DFT results

When a surface Hf atom (bonded to 6 O, and to F of the adsorbate; 1.3 Å below the adsorbate-free surface's top heavy atom; one of 2 alike) beside reacted SiF4 (split into F3Si (on Hf and O) and F (on Hf)) on clean m-HfO2(-111) (adsorbed at a surface density of 0.76 × 10¹⁴ per cm²) is calculated with r²SCAN+rVV10 (remark: other products may be lower), the d_min(Hf–O) is 2.04 Å, the longest Hf–O bond length is 2.23 Å and the distance from surface Hf to the bonded F atom of the adsorbate is 2.03 Å.